Simulation summary

- amorphous InGaZnO4 with 6.9 OH per nm², band of the Si-H stretch of SiH2 bonded to N and O (the higher in wavenumber of 2 such; one mode per cell) at the reacting site before the step O-H* + O-SiH2(NHtBu)* → (O)2SiH2* + tBuNH2 (earlier: SiH2(NHtBu)2 binds at O-H and loses NHtBu as tBuNH2), 1.2 nm² cell: DFT-PBEsol (remark: such values missed their lab check in r2SCAN+rVV10; one small patch, and a learned potential made the glass) ω$_{harm}$ 2176 1/cm
- amorphous indium-gallium oxide (1:5 In:Ga), O atom (bonded to 3 Ga; 3.98 Å from the defect) at an O vacancy holding one H (charge +1; as H on metal; the missing O was bonded to 3 Ga; nearest metals Ga at 1.7 Å, Ga at 2.1 Å, Ga at 2.2 Å, Ga at 3.4 Å and Ga at 3.6 Å): DFT (r2SCAN) (remark: not checked against measurements; a learned potential made the glass; the structure isn't a minimum in HSE06; without the cell's charged background, about 0.2 eV higher per unit of positive charge; with the core hole its sign may differ) initial-state O 1s core-level shift (CLS) from the mean O binding energy in the defect-free film 0.44 eV, initial-state chemical shift of the O 1s XPS binding energy from the same atom's defect-free value 0.03 eV
- SiO$_{2}$/Si$_{3}$N$_{4}$, Si dangling bond (backed by three N) with added Br (charge 0; 2.6 Å into the amorphous Si3N4 from the interface; nearest its centre are Br at 1.1 Å, Si at 1.1 Å and N at 2.3 Å) in a stack: PBEsol on HSE06 geometries (remark: atoms' shifts narrowly missed their lab check; one small model of the interface) defect-induced Si 2p BE shift without final-state effects (mean of 2 atoms 3.9 Å from the defect center) 0.04 eV, initial-state N 1s binding energy shift due to the defect, for a single atom 4.1 Å from the defect centre 0.00 eV, initial-state N 1s binding energy shift due to the defect, for a single atom 4.4 Å from the defect centre 0.00 eV
- Mo (molybdenum) (Im-3m), (100) cleavage with Ge replacing Mo atoms at the fracture plane, 1 Ge per 4 primitive in-plane unit cells (planar density 2.52 × 10¹⁴ cm⁻²), electrically neutral cell, cleaved between layers initially 1.58 Å apart, Ge on the relaxed fracture surface: DFT (r2SCAN) (remark: r2SCAN probably overstates the clean faces' magnetism) WF (of the face with Ge) 3.70 eV
- amorphous In-Ga oxide (In:Ga = 3:1), Ga atom (bonded to 6 O; 3.71 Å from the defect) at interstitial H (charge -1; as H on metal; nearest metals In at 1.8 Å, In at 1.9 Å, In at 3.0 Å, In at 3.1 Å and In at 3.1 Å): LAK on r²SCAN geometries (remark: such values missed their lab check; a learned potential made the glass; usually not the lowest form at this charge) ⁷¹Ga quadrupole coupling constant (C_Q) -27.7 MHz
- hydroxylated α-cristobalite SiO$_{2}$(101) (single silanols, 4.9 OH/nm²), band of the Si-O stretch of OH bonded to Si (mixed with the motion of the slab's own bonds; the higher in wavenumber of 2 such; 2 modes per cell) at the reacting site after the step O-H* + SiMe3(NC4H8) → O-SiMe2(NC4H8)* + CH4, simulation cell of 1.6 nm²: r²SCAN+rVV10 (remark: the product may have lower forms) mean length of the bonds involved in the stretch 1.619 Å, longitudinal Cartesian force constant between the bonded atoms 27.0 eV/Å², proportion of the band due to the named motion 59 %
- 2H-MoS$_{2}$ (P63/mmc) substitutionally doped with bromine to 3.7×10²⁰ cm⁻³ (1% of the sulfur sites), bulk, supercell with neutral dopants, fixed undoped r2SCAN+rVV10 lattice, Wyckoff site symmetry m, spin-orbit coupling omitted: r²SCAN on r²SCAN+rVV10 geometries (remark: not checked against measurements; another form is close in energy, and other methods may prefer it) calculated mean energy of the majority-spin in-gap impurity band above the valence band maximum 0.72 eV, calculated lower edge of the majority-spin in-gap impurity band relative to the VBM 0.69 eV, calculated E$_{top}$ − E$_{VBM}$ of the majority-spin in-gap impurity band 0.75 eV, electron filling of the in-gap majority-spin dopant band 99 %, percentage bromine character of the dopant-induced in-gap band in the majority spin channel 10 %, weight on the first coordination shell of Br of the majority-spin impurity band (IB) within the bandgap 60 %
- gaseous SiMe(NHMe), name: methyl(methylamido)silicon: binary-encounter-Bethe (BEB) theory on G0W0 levels//ωB97X-D3(BJ) (remark: not checked against measurements) Maxwellian electron-impact ionization rate coefficient at T$_{e}$ = 2 eV 6.4e-16 m³/s, Maxwellian electron-impact ionization rate coefficient at T$_{e}$ = 3 eV 4.1e-15 m³/s, Maxwellian electron-impact ionization rate coefficient at T$_{e}$ = 5 eV 2.2e-14 m³/s, Maxwellian electron-impact ionization rate coefficient at T$_{e}$ = 10 eV 1e-13 m³/s
- sapphire (alumina), N$_{O}$-Zn$_{Al}$ complex, charge 0, spin 1, about C1 symmetry, nucleus: N with 3 Al at 1.90 to 2.23 Å and 1 Zn at 2.28 Å, part of the defect and with the most spin: hybrid DFT (HSE06) ¹⁴N Fermi contact hyperfine constant 15.2 MHz, dipolar hyperfine coupling T of ¹⁴N (A∥ = A$_{iso}$ + 2T) -19.8 MHz, ¹⁴N NQCC -6.21 MHz, electric field gradient asymmetry parameter 0.09, site spin magnetisation (Voronoi-cell integration) 1.553 electrons, s-projected spin magnetization within the atom's PAW sphere 0.032 electrons
- Ti$_{5}$Si$_{3}$-on-Ti$_{5}$Si$_{3}$(0001) thermal ALD (Si/Ti-terminated starting surface, TiF$_{4}$ pulse, then SiHCl$_{3}$ pulse, then H$_{2}$ pulse), doses: 10 Pa for 2 s then 100 Pa for 10 s then 100 Pa for 10 s, with 5 s purges: a mean-field microkinetic model on r²SCAN+rVV10//rev-vdW-DF2 (worse than guessing on published processes) (remark: this model missed its lab check; some by-products' volatility is assumed; no growth of Ti5Si3; that may be false, as this functional puts deposition too far uphill) net growth per cycle of silicon at a deposition temperature of 200 °C 0.00 atoms/nm², net growth per cycle of titanium at a deposition temperature of 200 °C -0.0066 atoms/nm²
- 4H-silicon carbide (P6$_{3}$mc), As$_{Si}$-F$_{C}$ complex, 4H phase, charge state +2, on the C site coordinated by 4 Si at 1.89 Å and the Si site coordinated by 4 C at 1.89 to 1.90 Å: DFT (r2SCAN) (remark: such values missed their lab check) mean initial-state Si 2p binding energy shift of 2 atoms at 2.3 Å from the defect centre, relative to the pristine crystal 1.79 eV, defect-induced change in the 1s binding energy of one carbon atom 2.6 Å from the center of the defect (initial-state model, relative to the perfect crystal) 1.22 eV, defect-induced change in the 2p binding energy of one silicon atom 2.7 Å from the center of the defect (initial-state model, relative to the perfect crystal) 1.72 eV, defect-induced change in the 1s binding energy of one carbon atom 2.7 Å from the center of the defect (initial-state model, relative to the perfect crystal) 1.13 eV, defect-induced change in the 1s binding energy of one carbon atom 2.8 Å from the center of the defect (initial-state model, relative to the perfect crystal) 1.12 eV, mean initial-state C 1s binding energy shift of 2 atoms at 3.0 Å from the defect centre, relative to the pristine crystal 0.96 eV
- elementary step SiHCl$_{3}$* → SiCl$_{3}$* + H* on the Ir-precovered (19.1 per nm²) Si-terminated IrSi(011) surface, axes b < a < c, A = 1.57 nm²: optB88-vdW//rev-vdW-DF2 (remark: the same calculation in rev-vdW-DF2 missed its lab check on clean surfaces' barriers; further bonds break past the saddle) transition-state energy referenced to the vapour-phase reactant -0.43 eV
- bixbyite indium oxide, Mg$_{In}$-v$_{In}$ complex, first In site 6-coordinate by O, mean 2.18 Å, second In site 6-coordinate by O, mean 2.19 Å, spin-only moments 4 μB (charge +2) and 3 μB (charge +1): DD-r²SCAN (remark: the same atoms are lower as another defect; such barriers missed their lab check, and real ones can be far lower) E$_{b}$ (Marcus), electron capture, q = +2 0.47 eV
- Al2O3 on In-terminated InP(001), O atom (bonded to 1 P at 1.54 Å and 1 Al at 1.79 Å with an angle of 119°; bonded to the added P; 0.7 Å into the amorphous Al2O3 from the interface) at P on In's site (charge +2; 0.4 Å into the InP from the interface) in a stack: hybrid DFT (HSE06) (remark: one small model of the interface; includes a wider rearrangement of the stack; atoms move off their sites) ground-state intrinsic atomic orbital (IAO) charge on the oxygen atom -0.87 e
- gas-phase dissociation Te(NH2)(NHtBu) → Te(NHtBu) + NH2: CCSD(T)//ωB97X-D3(BJ) (remark: not checked against measurements) BDE(0 K) 2.27 eV
- gaseous Mn(SiH3)(CO)4⁻, doublet, anion of: tetracarbonyl(silyl)manganese: ωB97X-D3(BJ) widest C–Mn–Si angle 173 deg